Calculated properties

When Ba3NSe (space group No. 63) is calculated with r²SCAN, the net moment is 0.0 μB per atom.
We ran HSE on Ga4SeS3 (space group No. 194) and found that its net moment is 0.0 μB per atom.